## Zn3RhGa2 (Immm)
DFT-PBEsol results
enthalpy of formation: -0.18 eV per atom

## RuPt2Al4 (R-3m)
DFT-PBEsol results
enthalpy of formation: -0.94 eV per atom

## K2CdBr4 (C2/m)
DFT-r2SCAN results
enthalpy of formation: -1.68 eV per atom

## Ga5P2As2Sb (R3m)
SCAN+rVV10 results
enthalpy of formation: -0.30 eV per atom

## Cs2RbKF4 (P2/m)
optPBE-vdW results
enthalpy of formation: -2.86 eV per atom

## Zr6Ti4ZnAg (I4/mmm)
DFT-PBEsol results
enthalpy of formation: -0.04 eV per atom

## HfZrGe2O8 (I-4)
DFT-r2SCAN results
enthalpy of formation: -2.82 eV per atom

## Zn6InSn (P-6m2)
DFT-PBEsol results
enthalpy of formation: 0.14 eV per atom

## Ta2V4AsP5 (Cm)
DFT-HSE06 results
remark: doubtful: it includes the strain energy of another functional's geometry
enthalpy of formation: -0.92 eV per atom

## La2Ni (I4/mcm)
DFT-HSE06 results
enthalpy of formation: -0.14 eV per atom

## Mo6ZnSi (Pm-3)
DFT-HSE06 results
enthalpy of formation: -0.16 eV per atom

## GaPTe2 (R-3m)
AM05 results
enthalpy of formation: 0.03 eV per atom

## Cu2ZnPbSe4 (I-4)
DFT-r2SCAN results
enthalpy of formation: -0.41 eV per atom

## SrCu2Al (R-3m)
DFT-PBEsol results
enthalpy of formation: -0.22 eV per atom

## Na2Cu2SSe (Amm2)
DFT-PBEsol results
enthalpy of formation: -0.55 eV per atom

## Ti3MoSi2 (P-3m1)
rev-vdW-DF2 results
remark: doubtful: it includes the strain energy of another functional's geometry
enthalpy of formation: -0.57 eV per atom